First-principles data

According to MACE-MPA-0 (machine-learned potential), the (100) surface of CaYAgGe in C2/m (11.0 Å film) has a surface energy per unit area of 0.59 J m-2.
According to DFT (LDA), the (100) surface of MnP-type NiSi in Pnma (7.6 Å film) has a surface energy per unit area of 2.56 J m-2.
At the DFT-PBEsol level, the (100) surface plane of CdHgTe$_3$Zn in Imm2 (9.0 Å film) shows a surface energy per unit area of 0.25 J m-2.
According to MACE-MPA-0 (machine-learned potential), the (100) surface plane of O$_4$TiV in I-4m2 (7.5 Å film) has a surface energy per unit area of 0.55 J m-2.